Computed values

compound & space group & method & result \\
\hline
cubic Ba$_{2}$PdHfO$_{6}$ & Fm-3m, No. 225 & r2SCAN meta-GGA & ⟨V$_{Bader}$⟩(Ba) 21.1 Å3; ⟨V$_{Bader}$⟩(Pd) 10.6 Å3; ⟨V$_{Bader}$⟩(Hf) 9.7 Å3; ⟨V$_{Bader}$⟩(O) 12.3 Å3 \\
CeUVO6 & P-31c & r²SCAN+U & electron effective mass for density of states calculations 10 mₑ; effective density of states in the conduction band at 300 K 8.1e+20 per cm³; energy of the next same-spin conduction band above the lowest conduction band 0.00 eV; ΔE from CBM to opposite-spin CBM 0.16 eV; hole DOS effective mass 31 mₑ; effective valence band density of states (300 K) 4.4e+21 per cm³ \\